Computed values

tetragonal V$_2$FeB$_2$ (vanadium iron boride) [P4/mbm, No. 127]; r²SCAN; largest atomic moment 2.12 μB; magnetisation 0.00 T; size of the spin polarisation at Fermi level 0.00 %; lead of parallel spins over the best other order -43 meV per magnetic atom
cubic Sr$_2$FeAlO$_6$ (strontium iron aluminum oxide) [Fm$\bar{3}$m, No. 225]; r²SCANh; largest atomic moment 2.47 μB; magnetisation 0.00 T; lead of parallel spins over the best other order -27 meV per magnetic atom
hexagonal CaMn$_6$GaGe$_5$ (calcium manganese gallium germanide) [P$\bar{6}$m2, No. 187], (10$\bar{1}$1) slab; r²SCAN; surface energy 1.2 J/m²
O3-KCrS$_2$, u: 2.2, j: 0.43, bands: r2scan, kelvin: 600; r²SCAN+DMFT on the frontier bands at 600 K with U = 2.2 eV and J = 0.43 eV; instantaneous local moment along one axis by DMFT on the frontier bands 2.98 μB